According to HSE, Cu4AuAg3Pt6 in P1, No. 1 (remark: doubtful: it includes the strain energy of another functional's geometry) has a formation energy per atom of -0.06 eV atom⁻¹.
At the HSE level, a slab model of the (110) surface of Au2La (ca. 8 Å thick, outermost gold exchanged for copper) shows a computed bandgap energy of 0.00 eV.